{"compound": "cubic Ca4PoTe3", "space_group": "#221", "method": "GGA-PBEsol", "ε(0)": 12.8}
{"compound": "tetragonal Zr2CuAs4", "space_group": "#115", "method": "GGA-PBEsol", "remark": "without LO-TO splitting", "highest phonon wavenumber at q = 0 (without LO–TO splitting) [cm-1]": 247}
{"compound": "trigonal InAl5AsSb5", "space_group": "#156", "system": "(11-20) in-plane biaxial strain of -1.5%", "method": "LDA", "atomic volume [Å^3/atom]": 27.6}
{"compound": "monoclinic BaSnO3", "space_group": "#12", "system": "in the PbSnO3 lattice", "measured": "BaSnO3 (cubic): band gap = 2.95 eV (single crystal, indirect, undoped, optical absorption)", "method": "vdW-DF-cx", "calculated band gap E_g [eV]": 2.57}